Calculated properties

At the LDA level, Ba3PCl3 (space group Pm-3m) shows a formation energy from the elements of -2.15 eV per atom.